Computed values

With r2SCAN+rVV10, we obtain for the reaction O-BF2* + H2O → O-BF(OH)* + HF (co-reactant's ligand exchange; following O-H* + BF3 → O-BF2* + HF; the grafted B is bonded to one O of the surface) on α-cristobalite SiO$_{2}$(101) surface with 4.9 single silanol groups/nm² (slab area 1.63 nm² per cell) (remark: this method missed its lab check on barriers) an activation energy from the adsorbed state of 0.76 eV, a relative energy of the TS (separated reactants = 0) of -0.19 eV, a reverse barrier from the adsorbed products of 0.28 eV and an overall barrier E$_{b}$ (biggest climb from any state to a downstream state, up to and including desorption) of 1.02 eV.
With HSE06, we obtain for a Mn$_{Si}$ center in 3C-SiC in F$\bar{4}$3m, #216 (3C polytype, charge 0, spin 3/2, about Cs symmetry, nucleus: Mn with 4 C at 1.97 to 1.99 Å, part of the defect and with the most spin) (remark: transition-metal guests' couplings missed their lab check; the orbital term is left out, and may be large) a manganese-55 hyperfine tensor eigenvalue closest to zero of -12.1 MHz, an intermediate-magnitude principal value of the ⁵⁵Mn hyperfine tensor of -86.3 MHz, a largest-magnitude principal value of the ⁵⁵Mn hyperfine tensor of -107 MHz and a core contribution to the isotropic hyperfine coupling A$_{iso}$(⁵⁵Mn) of -274 MHz.
Calculations on an Al$_{i}$ center in MgO (minimum-energy geometry along the jump path) with r2SCAN (remark: not checked against measurements) yield a lowest eigenvalue of the elastic dipole tensor in charge state +1, with the Fermi level at the VBM (positive for lattice expansion) of 23.8 eV, a middle of the three eigenvalues of the elastic dipole P, charge state q = +1, Fermi level pinned at the VBM, P > 0 for expansion of 23.8 eV and a maximum eigenvalue of the elastic dipole tensor P$_{ij}$ for q = +1 and E$_{F}$ = E$_{VBM}$ (positive = expansive) of 43.6 eV.
With r2SCAN+rVV10, we obtain for rock salt Al0.75Sc0.25N with C on 4.17% of the anion sites and O on 4.17% of the anion sites (stress-free, one quasi-random Al36Sc12C2N44O2 cell) (remark: not checked against measurements) an a-axis lattice constant of 4.180 Å.
Calculations on the gas-phase reaction Hf(CH3O)(MeCp)2(CH3) + cyclo[NHSiH2NHSiH2] → Hf(NHSiH2NHSiH2(cyclo[C(CH3)CHCHCHCH]))(CH3O)(MeCp)(CH3) (second reactant: a molecular model of a silazane ring of two Si; surface modeled: silicon nitride) with ωB97X-D3(BJ) (remark: a structure keeps a stray imaginary mode) yield a R_Si–N (reacting bond in reactant 2) of 1.73 Å, a Mayer bond order of the reacting Si-N bond in the second reactant of 1.05 and a second reactant's Hirshfeld charge on the reaction-site silicon atom of 0.42 e.
With r2SCAN, we obtain for Re on Ga's site in luzonite Ga3AlAs4 in P-43m (an ordered alloy) (remark: the spin is unsure) a local magnetic moment on the Re atom in charge state -1, within its PAW sphere of 0.48 Bohr magnetons.
Calculations on the reaction N(surface) + 3 HBr(g) → 3 Br(surface) + NH3(g) on Br-substituted β-Si$_{3}$N$_{4}$(10$\bar{1}$0) (1.5 N nm⁻² removed from the bare surface, 3 Br added per N removed) (1.32 nm^2 surface supercell) with RPBE//r2SCAN+rVV10 (remark: not checked against measurements; a rebuilt layer, which a real surface needn't reach) yield a mean reaction energy between zero coverage and this coverage of -4.73 eV and a mean reaction energy between 0.8 nm⁻² and this coverage of -2.55 eV.
With harmonic transition-state theory on r2SCAN+rVV10//rev-vdW-DF2, we obtain for the reaction RhCl(PF3)2* → RhCl(PF3)* + PF3* on Rh(211) precovered with 11.2 B per nm² (1.78 nm² cell) (remark: the same calculation in rev-vdW-DF2 missed its lab check on clean surfaces' barriers; the surface itself rearranges; the slab's lower magnetic state isn't used; may be too fast, as any rise to the separated fragments isn't counted) a reactive sticking coefficient at 300 °C (log10) of 0.0.
With transition-state theory with Eckart tunneling on ωB97M-V//ωB97X-D3(BJ), we obtain for the gas-phase protolysis RhCp(CO)2 + CH3CH2OH → Rh(CH3CH2O)(CO)2 + CpH (remark: this method missed its lab check on rates) a log10 of the reaction efficiency k/k$_{coll}$ at 100 °C in the high-pressure limit of -21.2, a log10 of the reaction efficiency k/k$_{coll}$ at 200 °C in the high-pressure limit of -17.7, a log10 of the reaction efficiency k/k$_{coll}$ at 300 °C in the high-pressure limit of -15.7 and a log10 of the reaction efficiency k/k$_{coll}$ at 400 °C in the high-pressure limit of -14.2.
Calculations on a La$_{Zn}$ center in Zn$_{4}$SeS$_{3}$ in P$\bar{4}$3m, #215 (chemically ordered alloy) with HSE06 yield a d$_{min}$(La–S), q = +1 of 2.69 Å and a Δr(La) from the lattice site, q = +1 of 0.42 Å.
With DD-PBE0 on HSE06 geometries, we obtain for Cr on La's site in hexagonal La2O3 in P-3m1 (charge -1, spin 2, about C1 symmetry, nucleus: O with 3 La at 2.27 to 2.34 Å, 3.29 Å from the atom with the most spin) a Fermi contact hyperfine coupling a$_{iso}$ of ¹⁷O of -1.54 MHz, a ¹⁷O dipolar hyperfine coupling T (A∥ = a$_{iso}$ + 2T) of -0.49 MHz, an electric quadrupole interaction constant eQV_zz/h of O-17 of 1.05 MHz and an atomic spin population (Voronoi partitioning) of 0.014 electrons.
With harmonic transition-state theory on RPBE//rev-vdW-DF2, we obtain for the surface reaction Al(CH$_{3}$)$_{2}$Cl* → Al(CH$_{3}$)$_{2}$* + Cl* on aluminum-terminated RuAl(100) precovered with 2.5 acac/nm² (1.61 nm² cell, acac: acetylacetonate) (remark: the saddle has no imaginary mode on a rigid slab; may be too fast, as any rise to the separated fragments isn't counted) a log₁₀ of the forward rate constant k$_{f}$ (s⁻¹) at 200 °C of 2.6, a log₁₀ of the forward rate constant k$_{f}$ (s⁻¹) at 300 °C of 4.2 and a log₁₀ of the forward rate constant k$_{f}$ (s⁻¹) at 400 °C of 5.3.
With rev-vdW-DF2, we obtain for an ordered monolayer of the thiol C6H6S (R-SH → RS* + ½ H2, R = phenyl) on bare WC(0001), ending in W (molecular coverage 4.55 nm⁻², 2 per periodic cell) (remark: this kind of calculation missed its lab check) a z$_{max}$(molecules) − z$_{max}$(uncoated surface), excluding H atoms of 6.3 Å.
Calculations on the Al$_{Sc}$–F$_{O}$ pair in cubic Sc$_{2}$O$_{3}$ (q = -1, Sc site (6 × O, 2.12 Å)) with r2SCAN (remark: such values missed their lab check, which had only other elements) yield a scandium 2p initial-state core-level shift (CLS) in binding energy with respect to the pristine crystal, for the one atom with the lower value among 2 inequivalent types 2.7 Å from the center of the defect of -0.63 eV, an initial-state ΔE$_{B}$(Sc 2p) w.r.t. perfect crystal (one atom at r = 2.7 Å from defect center, higher-valued of 2 site types at this r) of 0.04 eV, a ΔE$_{B}$(Sc 2p) w.r.t. perfect bulk (initial-state approx., 1 atom, 3.0 Å from defect center) of -0.67 eV, a ΔE$_{B}$(Sc 2p) w.r.t. perfect bulk (initial-state approx., 1 atom, 3.8 Å from defect center) of -0.17 eV, a ΔE$_{B}$(Sc 2p) w.r.t. perfect bulk (initial-state approx., 1 atom, 3.9 Å from defect center) of -0.11 eV and a ΔE$_{B}$(Sc 2p) w.r.t. perfect bulk (initial-state approx., 1 atom, 4.3 Å from defect center) of -0.59 eV.
With r2SCAN with HSE06 band edges, we obtain for interstitial Ni in rhombohedral YOF in R-3m (in the growth that favours it most, with chemical potentials relative to the elements of 0 eV for Ni) (remark: a lower state may be missing; not checked against measurements) a formation energy E$_{f}$ of the defect with charge +2 for a Fermi level at the top of the valence band of -2.64 eV, a formation energy E$_{f}$ of the defect with charge +1 for a Fermi level at the top of the valence band of 0.12 eV, a formation energy E$_{f}$ of the defect with charge 0 for a Fermi level at the top of the valence band of 4.60 eV, a formation energy E$_{f}$ of the defect with charge -1 for a Fermi level at the top of the valence band of 10.44 eV, a formation energy E$_{f}$ of the defect with charge -2 for a Fermi level at the top of the valence band of 16.04 eV and a defect formation energy at mid-gap of 3.44 eV.
With HSE06 on r2SCAN geometries, we obtain for an In atom (bonded to 6 O; 3.60 Å from the defect) at interstitial H (charge -1; as a hydroxyl; nearest metals In at 2.5 Å, In at 2.6 Å, In at 2.6 Å, Ga at 2.7 Å and Zn at 3.0 Å) in amorphous In-Ga-Zn-O (In:Ga:Zn = 5:1:3) (remark: such values missed their lab check, which had only other elements; a learned potential made the glass; it may ionize in a larger cell; metals trap two of the electrons, and in HSE06 such forms are almost never as stable as charge +1) an indium-115 quadrupolar coupling C_Q of -279 MHz.
With PBEsol ΔSCF on r2SCAN+rVV10 geometries, we obtain for a surface Co atom (bonded to 9 Co, and to O of the adsorbate; 0.1 Å above the adsorbate-free surface's top heavy atom) beside intact adsorbed tricarbonyl(1,3-cyclohexadiene)ruthenium on clean (0001) surface of cobalt (surface coverage 1.19 nm⁻²) (remark: its lab check passed, but had no case like this; its calibration, in a metal, may not carry over; about the mean of a spin-split line) a Co 2p3/2 core-level binding energy relative to E$_{F}$ (calibrated against one experimental peak) of 778.11 eV.
With r2SCAN with HSE06 band edges, we obtain for vanadium on the indium site in InAlP$_{2}$ in P$\bar{4}$m2, #115 (growth conditions chosen to minimise the dopant's formation energy, chemical potentials of -1.72 eV (V) and -0.63 eV (In) referenced to the elements) (remark: not checked against measurements) a formation energy E$_{f}$ of the defect with charge +2 for a Fermi level at the top of the valence band of 1.44 eV, a formation energy E$_{f}$ of the defect with charge +1 for a Fermi level at the top of the valence band of 1.13 eV, a formation energy E$_{f}$ of the defect with charge 0 for a Fermi level at the top of the valence band of 1.44 eV, a formation energy E$_{f}$ of the defect with charge -1 for a Fermi level at the top of the valence band of 3.23 eV, a formation energy E$_{f}$ of the defect with charge -2 for a Fermi level at the top of the valence band of 5.89 eV and a defect formation energy at mid-gap of 1.44 eV.
Calculations on the band of the Si-C stretch of CH bonded to C and Si (mixed with the motion of the slab's own bonds; 2 modes per cell) at the reacting site after the step C2H2(g) → C2H2* (at the two atoms of one dimer (bare Si and bare Si)) on otherwise hydrogen-saturated 2×1 silicon (001) surface (supercell cross-section 2.4 nm²) with r2SCAN+rVV10 (remark: not checked against measurements; the product may have lower forms) yield an infrared band strength per cell for out-of-plane polarisation of 5.7 km/mol.
Calculations on diffusion of the pair of substitutional Cl and a vacancy on Si sites along the (211) twin boundary in C11b MoSi2 with r2SCAN (remark: not checked against measurements) yield an energy of the defect at the boundary minus that of the same defect in bulk MoSi$_{2}$ of -2.11 eV.
Calculations on an O$_{i}$ center in β-Ga$_{2}$O$_{3}$ in C2/m, #12 (μ$_{tot}$(q = -1) = 1 μB, μ$_{tot}$(q = -2) = 0 μB, q = -2 in a metastable atomic configuration) with DD-r2SCAN (remark: one charge is never the lowest (negative U); one vibration describes it poorly; the host also self-traps holes; from an extrapolated curve; such barriers missed their lab check, and real ones can be far lower) yield a classical hole trapping barrier from configuration-coordinate potential energy curves, defect charge -2 before capture of 0.85 eV.
With r2SCAN ΔSCF on r2SCAN+rVV10 geometries, we obtain for a W atom (in F4W; bonded to 4 F, and to 2 O of the surface) of the adsorbed product of the step WF5* → WF4* + F* (earlier: WF6 dissociates at its bond to F) on bare (10$\bar{1}$0) facet of hexagonal wurtzite ZnO (surface coverage 0.75 nm⁻²) (remark: not checked against measurements; the product may have lower forms; less sure for a transition metal in a compound) a W 4f7/2 binding-energy shift excluding final-state relaxation, relative to W coordinated to 6 F in gaseous WF$_{6}$ of -1.97 eV.
Calculations on a Zn atom (neighbours O at 1.95, 1.98 and 1.99 Å; H at 1.74 Å; nearest metal Zn at 2.75 Å; 1.74 Å from the defect) at an O vacancy holding one H (charge +1; as H on metal; the missing O was bonded to 3 In and 1 Zn; nearest metals Zn at 2.0 Å, In at 2.3 Å, In at 2.4 Å, In at 2.8 Å and In at 2.8 Å) in amorphous In-Ga-Zn-O (In:Ga:Zn = 5:1:6) with HSE06 on r2SCAN geometries (remark: such values missed their lab check; a learned potential made the glass) yield a ⁶⁷Zn quadrupolar coupling constant C_Q of -18.6 MHz and an EFG asymmetry parameter η of 0.87.
Calculations on polar orthorhombic (Pca21) ZrO$_{2}$ with Sr on 6.25% of the cation sites and compensating vacancies on 3.12% of the O sites ((001)-oriented film at 0% biaxial strain, single Zr$_{30}$Sr$_{2}$O$_{62}$ special quasirandom structure, lowest unconstrained polarization-switching path found for 32 formula units) with r2SCAN (remark: not checked against measurements) yield a switching barrier E$_{b}$ of 29.2 meV per formula unit.
With r2SCAN on HSE06 geometries, we obtain for Cr on C's site in C in Fd-3m (charge 0, spin 1, about Td symmetry, nucleus: C with 4 C at 1.54 to 1.55 Å, 4.38 Å from the atom with the most spin, mean of 12 alike) (remark: in a test radical the isotropic part was over 25% off the all-electron value) a ¹³C Fermi contact term a of 0.33 MHz and a dipolar part of the ¹³C hyperfine interaction, (A∥ − A$_{iso}$)/2 of 0.22 MHz.
With LAK with a full core hole on r2SCAN geometries, we obtain for an O atom (neighbours Zn at 1.95 Å (which has 3 O), Zn at 1.95 Å (4 O), In at 2.08 Å (5 O); 3.38 Å from the defect) at an O vacancy (charge 0; the missing O was bonded to 1 In, 1 Ga and 2 Zn; nearest metals In at 1.9 Å, Zn at 2.0 Å, Zn at 2.2 Å, Ga at 2.3 Å and Zn at 3.6 Å) in amorphous InGaZnO4 of low density (5.53 g/cm³) (remark: such values missed their lab check; a learned potential made the glass) a change in oxygen K-edge X-ray absorption onset energy from that of the same atom without the defect of -1.27 eV and an O K-edge NEXAFS centroid shift referenced to the same atom without the defect of -0.03 eV.
With r2SCAN on HSE06 geometries, we obtain for Zr on Al's site next to a vacancy of N in wurtzite AlN in P63mc (charge 0, spin 1, about Cs symmetry, nucleus: Al with 4 N at 1.88 to 1.90 Å, 3.31 Å from the atom with the most spin, mean of 2 alike) an atomic spin population (Voronoi partitioning) of 0.003 electrons.
Calculations on the Mg$_{In}$–V$_{In}$ pair in bixbyite In$_{2}$O$_{3}$ (In sites with 6 O ligands, mean bond length 2.18 Å, and 6 O ligands, mean bond length 2.19 Å, net spin moment 4 μB when the charge is +2 and 3 μB when it is +1) with DD-r2SCAN (remark: the same atoms are lower as another defect; such values missed their lab check) yield a vertical emission energy for radiative capture of an electron by the defect in charge state +2 of 1.36 eV.
Calculations on tetragonal (P42/nmc) ZrO2 with La on 6.25% of the cation sites and compensating vacancies on 1.56% of the O sites (clamped to the polar phase's (001) plane at -3% biaxial strain, in its own lowest orientation, one quasi-random Zr30La2O63 cell) with PBEsol (remark: the same calculation in r2SCAN+rVV10 missed its lab check) yield an energy relative to the polar orthorhombic Pca2_1 film of -26.1 meV per formula unit.
With LC-ωPBE-D3(BJ)/SMD//B3LYP-D4 with no outer waters and a literature proton hydration energy, we obtain for the [WOF$_{5}$]⁻/[WOF$_{5}$]²⁻ redox couple in water (remark: the same calculation in ωB97M-V/SMD missed its lab check; the method's mean absolute error on like measurements is 0.44 V) a standard potential E° vs. SHE of -0.32 V.
Calculations on initially bare Au(111), after adsorbing 27.5 O per nm² (0.87 nm² cell) with r2SCAN+rVV10 (remark: a rebuilt layer, which a real surface needn't reach; from a provisional projection) yield an ICOHP_avg,before of retained Au–Au back bonds for surface Au that ends up bonded to 4 added O of -0.70 eV and a ⟨ICOHP⟩ of intact Au–Au backbonds, after modification, surface Au with 4 added O of -0.10 eV.
Calculations on an In atom (bonded to 6 O; 3.95 Å from the defect) at an O vacancy holding one H (charge +1; as H on metal; the missing O was bonded to 3 In; nearest metals In at 2.1 Å, In at 2.2 Å, In at 2.5 Å, Zn at 3.1 Å and Zn at 3.1 Å) in a-In-Zn-O (cation ratio In:Zn = 2:1) with r2SCAN (remark: not checked against measurements; a learned potential made the glass; without the cell's charged background, about 0.2 eV higher per unit of positive charge; with the core hole its sign may differ) yield an initial-state In 1s core-level shift (CLS) from the mean In binding energy in the defect-free film of -0.23 eV and a defect-induced initial-state shift in the In 1s binding energy of the same atom of 0.13 eV.